First-principles data

At the r2SCAN+U+rVV10 level, the (001) surface of Na2Mn(SO4)2 (C2/c) (remark: perhaps lowered by a distortion) shows an E_surf of 0.48 J/m².

According to r2SCAN+rVV10, ordered NiGe0.5Si0.5 (P21/m) has a volumetric mass density of 7.25 g/cm^3, an energy relative to competing phases of 22 meV per atom, a cohesive energy per atom of 5.05 eV atom⁻¹ and a density of states at the Fermi energy of 0.27 per eV per atom.

At the r2SCAN meta-GGA level, V2CP MAX phase (10-12) shows an E_surf of 2.16 J/m².

At the r2SCAN meta-GGA level, the (221) surface of CoPt3 (Pm-3m) shows an E_surf of 1.97 J/m².

According to r2SCAN+rVV10, Ba5In4Bi5 (P4nc) has a volumetric mass density of 7.15 g/cm^3, an energy relative to competing phases of 9 meV per atom, a cohesive energy per atom of 3.31 eV atom⁻¹ and a density of states at the Fermi energy of 0.61 per eV per atom.

According to HSE06 hybrid DFT, Rb2SiSeS2 (C2/m) has a theoretical energy gap of 3.62 eV.

At the r2SCAN+rVV10 level, Ag2HgSnTe2S2 (C2) shows a volumetric mass density of 6.29 g/cm^3, an energy relative to competing phases of 59 meV per atom and a cohesive energy per atom of 2.92 eV atom⁻¹.

According to r2SCAN+rVV10, PtSnSe (P213) has a formation enthalpy of -0.65 eV atom⁻¹.

According to RPBE, the (111) surface of Pd20Hg3P6 (Fm-3m) (remark: on the Pd6Hg side of (111), next to Pd) has a RPBE energy barrier for dissociative chemisorption of H2(g) of 0.48 eV, a transition-state energy ETS for dissociative adsorption of H2 with the RPBE functional of 0.48 eV and a dissociative chemisorption energy of H2 with fragments on neighbouring sites at the RPBE level of 0.09 eV.

At the r2SCAN+rVV10 level, Ac4Pt3Te (P63/mmc) shows a formation enthalpy of -1.38 eV atom⁻¹.

According to r2SCAN meta-GGA, Sc8ZrN6 (01-18) (R-3) has an E_surf of 2.23 J/m².

According to the study of doping limits (r2SCAN, against HSE06's band edges), Cd2Zn2Te3Se (Cmm2) has a p-type doping limit relative to the valence band maximum of -0.38 eV and an n-type doping limit (E_CBM − EF) of -0.295 eV.

According to derived from a search for surface states (r2SCAN), CaIn2O4 (Fd-3m) has a surface-to-bulk band gap ratio (semilocal DFT) of 87 %.

According to r2SCAN meta-GGA, NaNb3O8 (P21/c) has a theoretical energy gap of 3.59 eV.

According to r2SCAN meta-GGA, Sr3Ni2Ga3 (010) (Cmcm) (remark: on (010), with the saddle 0.87 eV below the gas) has a ΔE‡_diss from H2O(g) (r²SCAN) of 0.00 eV.

At the r2SCAN+rVV10 level, Zr3NiO (Cmcm) shows a volumetric mass density of 7.28 g/cm^3, an energy relative to competing phases of -25 meV per atom, a cohesive energy per atom of 6.57 eV atom⁻¹ and a density of states at the Fermi energy of 0.62 per eV per atom.

According to r2SCAN meta-GGA, Sc3HfIr4 (P4/mmm) has a formation enthalpy of -1.09 eV atom⁻¹.

At the derived from a search for surface states (r2SCAN) level, calcite-type ScBO3 shows a surface-to-bulk band gap ratio (semilocal DFT) of 89 %.

As measured, RuB2 (Pmmn) has a density of 7.567 g/cm³ (X-ray). At the r2SCAN meta-GGA level, RuB2 (Pmmn) shows a volumetric mass density of 7.57 g/cm^3, an energy relative to competing phases of -14 meV per atom, a cohesive energy per atom of 6.52 eV atom⁻¹ and a density of states at the Fermi energy of 0.18 per eV per atom.

At the r2SCAN meta-GGA level, Cu3O2 (11-20) (R-3m) shows an energy of hydrogen adsorption with the regularized-restored SCAN (r²SCAN) functional of -0.715 eV.

According to r2SCAN meta-GGA, Cd2TeO5 (P21/c) has a formation enthalpy of -1.25 eV atom⁻¹.

At the rev-vdW-DF2 level, CdI2-type ZrTe2 shows a theoretical energy gap of 0.00 eV.

According to r2SCAN meta-GGA, ThAu2Al2 (P4/nmm) has a V/N of 20.1 Å³ per atom.

At the r2SCANh level, Cd2Si2AsP3 (C2) shows a theoretical energy gap of 1.99 eV.